Computed values

cubic GaScO3 in Pm-3m, cubic | r²SCAN | volume per atom 11 A^3/atom
CdZn3S4 in Amm2 | PBE | volume per atom 22 A^3/atom
Nb2CN in Pmm2 | PBE | volume per atom 11 A^3/atom
rhombohedral Si3C in R3m, rhombohedral, at 5 GPa | PET-OMat-S (machine-learned potential) | volume per atom 14 A^3/atom